Simulation summary

Compound	Space group	Case	Functional	Result
Sn2CdY	P4/mmm	-	DFT-PBE	net spin moment 0.0 μB per atom
V4Cs2O11	Pmm2	-	GW (G0W0@r2SCAN)	calculated bandgap energy 4.3 eV
Na2CuP	Cmcm	-	r2SCAN, of the electrons alone	RI 2.957; birefringence magnitude 1.099
AuNiSb2	P-3m1	-	DFT (r2SCAN)	solar absorption efficiency of a flat surface 32 %; LSPR quality factor −ε′/ε″ (λ = 350 nm) 0.59; R(350 nm) 59 %; visible light transmission (VLT) at 10 nm film thickness 20 %; difference in %R between polarizations (λ = 350 nm) 7 points
Cs4UO5	I4	temperature: 300	DFT (r2SCAN)	four-phonon scattering rate of heat-carrying phonons normalized to their total rate at room temperature (Boltzmann equation, r2SCAN functional) 14 %
CdLi4P2	R3m	-	derived from G0W0@r2SCAN (with r2SCAN's spin-orbit coupling added)	calculated abs(Eg(G0W0+SOC) − 2.3 eV) 0.28 eV
ZnCa2Te	Fm-3m	-	r2SCAN+rVV10, for the best-conducting or the mean polarisation	energy of the first plasmon for the polarisation of highest conductivity or averaged over polarisations 3.65 eV
SnCuSc	P63mc	-	DFT-PBEsol	average linear CTE at room temperature from full quasi-harmonic PBEsol calculations 12.4 10⁻⁶/K; fraction of the positive thermal expansion canceled by negative-Grüneisen modes at room temperature (PBEsol) 0.0 %